Computed values

Formula  System  Theory  Remark  Isotropic ¹⁷O hyperfine coupling [MHz]  Principal ¹⁷O hyperfine value (smallest in size) [MHz]  Principal ¹⁷O hyperfine value (middle in size) [MHz]  Principal ¹⁷O hyperfine value (largest in size) [MHz]
amorphous In-Ga oxide (In:Ga = 1:2)  O atom (neighbours Ga at 1.84 Å (which has 3 O), Ga at 1.89 Å (5 O), Ga at 1.90 Å (4 O); 2.74 Å from the defect) at an O vacancy (charge +1; the missing O was bonded to 2 In and 2 Ga; nearest metals Ga at 1.8 Å, In at 2.1 Å, In at 2.2 Å, Ga at 2.5 Å and Ga at 3.8 Å)  HSE06 on r2SCAN geometries  not checked against measurements; a learned potential made the glass; this form is never the stable one in HSE06  -56.7  -45.8  -46.2  -78.1
amorphous Ga-Zn oxide (Ga:Zn = 1:2)  O atom (neighbours Zn at 1.94 Å (which has 4 O), Zn at 1.99 Å (4 O), Zn at 2.02 Å (4 O), Zn at 2.06 Å (5 O); 2.35 Å from the defect) at interstitial H (charge 0; as H on metal; nearest metals Zn at 1.7 Å, Zn at 1.8 Å, Zn at 1.9 Å, Zn at 2.8 Å and Zn at 3.5 Å)  HSE06 on r2SCAN geometries  a learned potential made the glass; the structure isn't a minimum in HSE06; this form is never the stable one in HSE06  -47.3  -21.5  -21.9  -98.6
amorphous GaZnO_x (Ga/Zn = 2/1)  O atom (neighbours Ga at 1.85 Å (which has 4 O), Ga at 1.87 Å (4 O), Ga at 1.88 Å (3 O); 3.3 Å from the defect) at an O vacancy holding one H (charge 0; as H on metal; the missing O was bonded to 3 Ga; nearest metals Ga at 1.7 Å, Ga at 1.7 Å, Ga at 2.0 Å, Ga at 3.3 Å and Zn at 3.4 Å)  r²SCAN  not checked against measurements; a learned potential made the glass; this form is never the stable one in HSE06  -50.5  -44.9  -45.2  -61.5
amorphous InGaZnO_x (In/Ga/Zn molar ratio 1/4/1)  O atom (neighbours Ga at 1.92 Å (which has 5 O), Ga at 1.95 Å (3 O), In at 2.19 Å (5 O); 2.67 Å from the defect) at an O vacancy (charge +1; the missing O was bonded to 3 Ga; nearest metals Ga at 1.8 Å, Ga at 2.4 Å, Ga at 2.8 Å, Ga at 2.9 Å and Ga at 3.1 Å)  HSE06 on r2SCAN geometries  not checked against measurements; a learned potential made the glass; this form is never the stable one in HSE06  -58.6  -47.8  -48.2  -79.8